Computed values

SnCaBaF$_{8}$ [Cm] by GGA-PBEsol -> transverse speed of sound in a polycrystal 1.939 km/s, elastic Debye temperature 258.5 K
Zn$_{2}$Ti$_{3}$Hf [P-3m1] by r²SCAN (remark: doubtful) -> formation energy -0.1 eV/atom